compound	symmetry	case	method	theoretical band-gap energy [eV]
InAl₃P₄	Pmm2	lattice parameters set to InAl₃As₄ values	HSE06 hybrid DFT	2.37